DFT results

Formula	Space group	Case	Theory	Remark	Result	experiment
Sc₂Y₂Si₃	P6̄m2, hexagonal	(112̄0) facet, 11.8 Å slab	PBE	-	calculated E_g 0.00 eV	-
wurtzite aluminium antimonide	-	(101̄0) facet, 11.3 Å slab	HSE06@PBE	-	electron affinity (EA) 3.57 eV	AlSb (zincblende, F-43m): electron affinity = 3.6 eV (300 K)
w-boron nitride	P6₃mc, hexagonal	O-on-N substitution, 1 in every 18 substituted	SevenNet-0 (machine-learned potential)	-	substitutional energy -1.23 eV	-
kyanite (Al₂SiO₅)	P1̄, triclinic	neutral vacant Si site (site 1 of 2), 32-atom supercell	r2SCAN	-	mean radial displacement of the defect's first coordination shell (positive outward) 0.147 Å; maximum host-atom displacement 0.238 Å	-
anatase hafnium(IV) oxide	-	(110) facet, 7.0 Å slab	PBEsol	-	surface energy per unit area 1.90 J m⁻²	-
Ga₃As₂N	Cmc2₁, orthorhombic	-	PET-MAD-S 1.6 (machine-learned potential)	-	mean atomic volume 18.2 Å3/atom	-
PtCoGeSi	Pmc2₁, orthorhombic	(010) facet, 12.1 Å slab	r2SCAN	-	work function φ 4.65 eV	-
B2 nickel monoaluminide	Pm3̄m, cubic	(110) facet, 12.1 Å slab	PW91	doubtful: it includes the strain energy of another functional's geometry	surface energy per unit area 1.48 J m⁻²	-
NbTaY₂O₈	P2, monoclinic	-	HSE06	doubtful: it includes the strain energy of another functional's geometry	E_mix (ref. YNbO₄ and YTaO₄, both P2/c) 0.434 meV per atom	-
SnSSe	-	atomically thin sheet	HSE06@PBE	-	electron affinity (EA) 5.17 eV	-
SnFeRu₂	Fm3̄m, cubic	(110) facet, 4.3 Å slab	PBE	-	density of states N(E) averaged over approximately E_F ± 0.2 eV 1.397 states/eV per atom; spin polarisation of the electronic states near the Fermi level 22.51 %; largest on-site spin moment 2.786 Bohr magnetons	-
Ga₂SeS	Cm, monoclinic	atomically thin sheet, number of layers: 1	r2SCAN+D3(BJ)	-	VBM depth below vacuum 6.23 eV	-
WC-type ZrS	P-6m2	-	PBE	doubtful: differences from other cells or methods may come from unequal k-meshes, smearings or other settings	K_0 140 GPa	-
Mo₂Ta₂SSe₇	P3m1, trigonal	neutral vacant Ta site (next to 3 S and 3 Se), 36-atom supercell	PBE+D3(BJ)	-	density of states N(E) averaged over approximately E_F ± 0.4 eV 0.319 states/eV per atom	-
wurtzite GaP	P63mc	(11-20) surface, 3.8 Å film	PBEsol	-	mean NN distance 2.282 Å; film thickness t from the outermost nuclear positions 2.285 Å; shortest nearest-neighbor distance 2.282 Å	-
Al2AsSb	R3m	(11-20) surface, 8.5 Å film	PBE	-	mean NN distance 2.521 Å; film thickness t from the outermost nuclear positions 7.284 Å; shortest nearest-neighbor distance 2.458 Å	-